Calculated properties

At the optB88-vdW//rev-vdW-DF2 level, SiN(CH3)2_ad → N(CH3)2_ad + Si_ad on Si-terminated TaSi2 (10-12) (remark: not checked against measurements) shows a reaction energy (each species adsorbed separately) of -0.28 eV.